- (101) face of α-cristobalite (SiO2) bearing 4.9 single silanols (≡Si–OH) per square nanometre, reaction O-H* + SiI4 → O-SiI3* + HI (first ligand exchange), 1.63 nm² supercell: HSE06-D3(BJ)//r2SCAN+rVV10 with a ωB97M-V cluster correction (remark: not checked against measurements) pre-reaction adsorption energy (negative = energetically favorable) -0.87 eV, overall reaction energy ΔE (isolated reactants → isolated products) -0.75 eV, relative energy of the adsorbed product state before desorption (separated reactants = 0) -1.22 eV, energy of desorption of the volatile reaction product 0.47 eV
- Mn substituting for Si at the coincidence NiSi2–α-quartz interface (Si-terminated NiSi2(111), O-terminated SiO2(0001)), substitution at the most open Si site, coverage one solute per 0.88 nm², 7 and 4 surface cells matched, relative rotation 19.1°, SiO2 strained 2.4% and 2.4%: r2SCAN (remark: not checked against measurements; an idealized interface, with no sites tried inside the SiO2; the partner has distorted) energy of the segregated solute minus that of the solute on a substitutional site in bulk NiSi2 1.01 eV
- Nb segregated at the Σ3 (112)[1-10] symmetric tilt grain boundary in fcc Cu, solute concentration at the boundary of 1 atom/0.63 nm²: RPBE (remark: only its sign in r2SCAN was checked against measurements) Rice-Wang ΔW_sep per solute, most favorable free-surface site on either side of the fracture (< 0 embrittling) 0.13 eV
- an extra Co atom in amorphous Zn2SiO4, charge -1, Fermi level at mid-gap, mean over cells' lowest sites: r2SCAN (remark: not checked against measurements; a learned potential made the glass) E_sol (ref. bulk Co) 2.94 eV, dissolution energy with respect to a free Co atom -1.69 eV
- Ir(cod)Cp adsorbed on Ir(111) precovered with 7.4 O per nm², 1.61 nm² cell, cod: 1,5-cyclooctadiene: rev-vdW-DF2 net QTAIM charge on the adsorbate 0.53 e, ΔΦ (after minus before adsorption) -1.66 eV, maximum harmonic vibrational wavenumber of the adsorbate 3156 cm⁻¹
- reaction NiCp(NO)* → Ni(Cp)* + NO* on Al/Ni-terminated NiAl(110) precovered with 2.1 CH3CH(CH2)CH3 per nm², surface cell area 0.94 nm²: harmonic transition-state theory on optB88-vdW//rev-vdW-DF2 (remark: the same calculation in rev-vdW-DF2 missed its lab check on clean surfaces' barriers; may be too fast, as any rise to the separated fragments isn't counted) log10 of the forward rate constant in s⁻¹ at 200 °C 5.0, log10 of the forward rate constant in s⁻¹ at 300 °C 6.4, log10 of the forward rate constant in s⁻¹ at 400 °C 7.4, log10 of the probability of reaction per impinging gas molecule at 300 °C, provided the layer does not block it 0.0
- β-Si3N4(0001) with surface group densities of 6.0 nm⁻² for NH2 and 6.0 nm⁻² for NH, etch step (*N)2(*NH)SiH + HF(g) → (*N)2SiHF···*NH2 (HF adding across the Si-N back bond (to *NH)), 1.50 nm² surface cell: HSE06-D3(BJ)//r2SCAN+rVV10 (remark: not checked against measurements) energy of adsorption before reaction (negative = favourable) -0.73 eV
- fluorine incorporated in place of oxygen in the amorphous InGaZnO4 network, where the host O had bonds of 1.83 Å to Ga and 1.93 and 1.96 Å to Zn, Fermi level at the bottom of the conduction band, with respect to 1/2 F2 and 1/2 O2: DD-PBE0 (remark: a learned potential made the glass; not checked against measurements; one site in one model; includes a lasting rearrangement of the glass) energy of formation for charge state +1 -1.02 eV
- MgO, Pt_Mg center, total magnetic moment 2 μB for q = 0 and 1 μB for q = -1: HISS + one-dimensional multiphonon theory with HSE06 coupling (remark: from an extrapolated curve; such values missed their lab check badly, and real capture can be far faster) direct nonradiative multiphonon electron capture cross section at T = 300 K, initial charge state 0 3.4e-15 cm²
- otherwise clean InN(10-10) surface, reaction H2(g) + Cl* → H* + HCl(g) (exchange with a surface group; the molecule's H atom bonds to the surface group's Cl atom, and the rest of the molecule stays on the surface) at a surface In atom, adjacent N-H group, surface supercell of 1.61 nm²: r2SCAN+rVV10 (remark: the saddle may be that of another motion) ZPE correction to the activation barrier, relative to the adsorbed state -0.01 eV, ZPE(TS) − ZPE(separated reactants) 0.08 eV
- a-InGaZnO (In:Ga:Zn = 2:1:2), O atom (bonded to 1 In and 2 Ga; 3.97 Å from the defect) at interstitial H (charge -1; as H on metal; nearest metals In at 1.8 Å, In at 2.0 Å, Zn at 2.4 Å, Zn at 2.7 Å and In at 3.2 Å): r2SCAN (remark: such values missed their lab check; a learned potential made the glass; usually not the lowest form at this charge) ¹⁷O QCC (C_Q) 5.02 MHz, quadrupole asymmetry parameter η 0.66
- Nb3Al in Pm-3n, free-standing 0.64 nm thick (110) film, 7 atomic layers, both faces Nb-terminated and cut 0.92 Å above the next Al layer: r2SCAN density of states at the Fermi level 0.795 states/(eV atom)
- hydroxylated monoclinic HfO2(-111), with 2.3 terminal OH and 2.3 bridging OH per nm², band of the bend of OH bonded to two Hf (the 3rd highest in wavenumber of 4 such; one mode per cell) at the reacting site after the step O-H* + RuCp2 → O-Ru(C5H5)* + CpH, 1.3 nm² cell: PBEsol (remark: not checked against measurements; the product may have lower forms; rough, from few k-points) IR intensity per cell summed over both in-plane directions 110 km/mol
- h-BN, H_i center, total magnetic moment 1 μB for q = 0 and 0 μB for q = -1: DD-r2SCAN (remark: one charge is never the lowest (negative U)) ΔQ (0/-1) 1.54 amu^½ Å, peak atomic displacement for the 0/-1 charge-state pair 0.21 angstrom
- 2H-S2W in P6_3/mmc, No. 194, K_W center: HSE06 (remark: not converged with the cell's size; a lower state may be missing; unreliable, as a larger cell changes the relaxation energy greatly) Franck–Condon relaxation energy on electron trapping by the -1 charge state 0.13 eV, ⟨ħω⟩ (e⁻ capture, initial q = -1) 22 meV
- CMo in P-6m2, No. 187, Bi diffusion via vacancies, substitutional on the Mo site, paired with V_Mo: r2SCAN (remark: not checked against measurements; the host rearranges differently round the pair and the lone vacancy) vacancy–solute binding energy, positive for attraction 1.40 eV
- Pca2₁ HfO2 with 6.25% Sc on cation sites, compensated by vacancies on 1.56% of O sites, on a (111) polar-phase template at +1% epitaxial strain, in its own energetically favored orientation, one Hf30Sc2O63 quasirandom configuration: PBEsol (remark: not checked against measurements) short lattice constant of the pseudocubic cell 5.033 angstrom, intermediate edge length of the pseudocubic cell 5.076 angstrom, longest pseudocubic axis 5.241 angstrom
- a-InGaZnO (In:Ga:Zn = 3:2:1), O atom (bonded to 1 In, 1 Ga and 1 Zn; 2.61 Å from the defect) at interstitial H (charge -1; as H on metal; nearest metals In at 1.8 Å, In at 2.2 Å, Zn at 2.8 Å, In at 3.2 Å and Ga at 3.4 Å): r2SCAN (remark: such values missed their lab check; a learned potential made the glass; usually not the lowest form at this charge) ¹⁷O QCC (C_Q) 5.73 MHz, quadrupole asymmetry parameter η 0.53
- ferroelectric Pca2_1 Hf0.5Zr0.5O2(001) film sandwiched between Ti-terminated TiN(111) electrodes under short-circuit conditions, film: 8 cation layers of ordered alloy, electrodes: rock-salt TiN strained to film, model: abrupt and single-domain, P reference: cubic fluorite, top interface: 1/2 F added per outermost cation, P direction: toward top: r2SCAN+rVV10 (remark: not checked against measurements; sensitive to spin; the reference film became distorted at an interface) Δ(E_CBM − EF) at the top interface relative to the stoichiometric termination 0.40 eV
- transition state in the aqueous cleavage of the Hf-O bond of Hf(OSiH3)2(OH)-OSiH3 (a cluster model of a silicate of Hf) by acid hydrolysis with H3O⁺, 3 further explicit waters, etchant at 1 mol/L, hydrolysis; at this point: Hf-O breaks: B3LYP-D4/C-PCM interatomic distance r(Hf-O) for the bond to the departing group 2.837 angstrom, imaginary-mode frequency νi (magnitude) 118 cm⁻¹
- SiH3Cl(ads) → SiH2Cl(ads) + H(ads) on Si-terminated CoSi2(111), iPr-dad-precovered at 0.7 nm⁻², 1.49 nm² cell, iPr-dad: 1,4-diisopropyl-1,4-diazabutadiene: harmonic transition-state theory on optB88-vdW//rev-vdW-DF2 (remark: the same calculation in rev-vdW-DF2 missed its lab check on clean surfaces' barriers; the saddle is mainly another motion than the bond's breaking; DFT didn't follow the whole path) log10 of the forward rate constant in s⁻¹ at 200 °C 7.8, log10 of the forward rate constant in s⁻¹ at 300 °C 8.5, log10 of the forward rate constant in s⁻¹ at 400 °C 9.0, log10 kb (s⁻¹ per site, unit coverages) at 300 °C 1.6, log10 of the probability of reaction per impinging gas molecule at 300 °C, provided the layer does not block it -2.5
- α-Al2O3 (0001) (hydroxylated, bridging OH: 15.3 nm⁻²), Co atom (in C2CoO2; bonded to 2 C, and to 2 O of the surface) of the adsorbed product of the step O-H* + CoCp(CO)2 → O-Co(CO)2* + CpH, adsorbate coverage of 0.73 per nm²: r2SCAN+rVV10 (remark: the product may have lower forms) shortest Co–C bond length 1.69 angstrom, Co-C bond length (max) 1.72 angstrom, shortest Co–O bond length to the surface 1.84 angstrom, maximum bond length r_max(Co–O_surf) 1.97 angstrom, perpendicular height above the outermost heavy atom of the adsorbate-free substrate 1.4 angstrom
- Si on Hf's site near the interface of amorphous HfO2 on amorphous InGaZnO4, 2.5 Å into the amorphous HfO2 from interface 2, at a site bonded to 6 O: HSE06 (remark: one site in one model; a metastable level; includes a wider rearrangement of the stack; involves a charge at which the stack's own anions bond to each other; this method missed its lab check) Et − Ev (+2/+1), a-InGaZnO4 2.01 eV, E_CBM(a-InGaZnO4) − ε(+2/+1) 0.62 eV, Et − Ev (+2/+1), a-HfO2 1.54 eV, E_CBM(a-HfO2) − ε(+2/+1) 4.01 eV
- gaseous WO2(NMe2)2, name: bis(dimethylamido)dioxotungsten: binary-encounter-Bethe (BEB) theory on G0W0 levels//ωB97X-D3(BJ) (remark: not checked against measurements) total cross section for ionization by electron impact at 70 eV 24.5 Å², total cross section for ionization by electron impact at 100 eV 24.2 Å², total cross section for ionization by electron impact at 200 eV 19.7 Å², total cross section for ionization by electron impact at 500 eV 11.8 Å², total cross section for ionization by electron impact at 1000 eV 7.19 Å²